- (3-2-12) rhombohedral Ba7Nb(BO3)6 surface [R-3], O-terminated, with 2 O beneath, from the bulk band edges: DFT-HSE06 electron affinity χ 1.4 eV